DFT results

## Na2LiCa6N3Se3 (C2/m), +1.5% biaxial strain in the (100) plane
DFT-LDA results
calculated VBM–CBM gap: 0.8 eV